Formula & Symmetry & Case & Functional & Remark & Result & experiment \\
\hline
LuScAl2O6 & R3 & - & mBEEF & doubtful: the cell isn't fully relaxed & electron effective mass 3.98 mₑ & - \\
Ag3 Te4 V1 & No. 215 & +2% biaxial strain parallel to (110), zero out-of-plane strain & HSE06 & - & calculated smallest valence-to-conduction band gap at the same k-point 1.457 eV; E_strain 3.239 meV per atom; average in-plane normal stress (+ tensile, − compressive) 0.736 GPa & - \\
InScB2N4 & I-42m & on the lattice of InGaB2N4 & DD-RSH-CAM & - & calculated E_g 3.63 eV & - \\
C1 Hf2 Ir6 & No. 225 & - & SCAN & - & DOS within ~0.2 eV of E_F 0.383 states/eV per atom & - \\
Mg2 Mo1 O8 Sc2 W1 & No. 12 & uniaxially strained by +1.5% along [010] & LC-ωPBE & not the ground state; without LO-TO splitting & maximum zone-center phonon frequency (no LO-TO splitting) 659 cm⁻¹ & - \\
tetradymite (Bi₂Te₂S) & No. 166 & - & LDA & - & lowest ω_opt(Γ) (< 0 if imaginary) 40.55 cm⁻¹ & - \\
Au1 F6 Nb1 & No. 225 & - & SCAN+rVV10 & doubtful & hole conductivity effective mass (directional harmonic mean) 1.805 mₑ & - \\
ordered BaS₀.₂Se₀.₈ & No. 71 & - & SCAN+rVV10 & doubtful: it includes the strain energy of another functional's geometry & formation enthalpy -2.38 eV atom⁻¹ & - \\
V6RhGa & Pm-3 & - & HISS & - & V/N 13.0 Å^3/atom & - \\
Ge2 Nb1 Ti1 Zr2 & No. 115 & - & PBEsol & - & formation enthalpy -0.79 eV atom⁻¹ & - \\
C2 Nb1 Ta2 Ti1 & No. 6 & - & TM & doubtful: it includes the strain energy of another functional's geometry & formation enthalpy -0.67 eV atom⁻¹ & - \\
Heusler FeCo₂Ge & - & - & r²SCAN & - & V/N 11.6 Å^3/atom & - \\
F3 H1 Li4 & No. 221 & strained +0.75% in shear between [110] and [001] & HSE06 & - & calculated E_g 8.60 eV & - \\
Li1 Ni1 Te2 & No. 166 & - & AM05 & - & calculated E_g 0.00 eV & - \\
As1 Bi3 Nb3 Ta1 & No. 25 & - & PBEsol & - & lowest ω_opt(Γ) (< 0 if imaginary) 41.88 cm⁻¹ & - \\
Ga1 Mg4 Sn1 & No. 123 & - & LDA & - & DOS within ~0.2 eV of E_F 0.330 states/eV per atom & - \\
V2NbRu & P4/mmm & - & PBEsol & - & V/N 14.0 Å^3/atom & - \\
bct indium & - & uniaxially strained by +1.6% along [110] & HSE06 & - & calculated E_g 0.00 eV & unstrained In (I4/mmm): band gap 0 eV (a metal, no gap) \\
orthorhombic perovskite potassium niobate & - & - & PBEsol & - & mean clamped-ion dielectric constant 5.549; n_avg (long-wavelength limit, mean over directions) 2.356 & electronic permittivity 4.69, refractive index 2.2 (single crystal, at 633 nm) \\
As1 Ca4 Sn1 & No. 123 & - & r2SCAN+D3(BJ) & - & DOS within ~0.2 eV of E_F 0.409 states/eV per atom & - \\
LaNiIn3 & I-4m2 & - & PBEsol & - & DOS within ~0.2 eV of E_F 0.641 states/eV per atom & - \\
Al1 Br1 Hg1 S1 & No. 156 & - & PET-MAD-S 1.6+D3(BJ) (machine-learned potential) & - & V/N 27.0 Å^3/atom & - \\
La3 Mg1 O1 & No. 221 & - & LAK & - & V/N 28.4 Å^3/atom & - \\
Ba1 Bi1 Ca1 O6 Ta1 & No. 8 & keeping the BaSrBiTaO₆ lattice & GW (G₀W₀@HSE06) & - & calculated smallest valence-to-conduction band gap at the same k-point 4.390 eV & - \\